cubic TiN (No. 225), in shear on (111) along [-1-12], other stresses relaxed | DFT (r2SCAN) (remark: past the first instability in r2SCAN) | smallest titanium–nitrogen separation at maximum stress between atoms that were neighbours at zero strain: 2.05 Å | maximum Ti–N bond length at peak stress (bonds as defined in the unstrained crystal): 2.39 Å